Computed values

| crystal | case | method | remark | result |
|---|---|---|---|---|
| CH3CH2CH2 on Mo(111) | - | optB88-vdW//rev-vdW-DF2 | the same calculation in rev-vdW-DF2 missed its lab check | formation energy (reference species: CH4(g), H2(g)) 1.15 eV |
| amorphous In-Ga-Zn-O (In:Ga:Zn = 5:1:6) | 6 Ga atoms, defect-free, quenched sample 1 | r2SCAN | not checked against measurements; a learned potential made the glass | average initial-state Ga 1s binding energy shift of the 5 atoms coordinated by 4 O, relative to the average over all Ga atoms -0.01 eV |